Computed values

* Cu2Fe2WS5 in Cmcm, No. 63: r2SCAN+rVV10 atomic volume 16.4 Å³/atom
* La4NiTi2N7 in P42/mmc, No. 131: r2SCAN atomic volume 15.2 Å³/atom
* MgTaN2 in P63/mmc, No. 194: r2SCAN atomic volume 10.4 Å³/atom
* Si3S4 in P212121, No. 19: r2SCAN atomic volume 25.5 Å³/atom